First-principles data

Mg-doped wurtzite ZnO with Mg on 16.7% of cation sites, stress-free, one quasi-random Zn40Mg8O48 cell
functional: DFT (PBEsol)
remark: not checked against measurements
a-axis lattice constant: 3.236 Å
unit-cell edge c: 5.198 Å

rocksalt-structured GaN with 25% of its cation sites taken by Ca and 25% by Hf, stress-free, one quasi-random Ga24Ca12Hf12N48 cell
functional: r²SCAN+rVV10
remark: not checked against measurements
a-axis lattice constant: 4.544 Å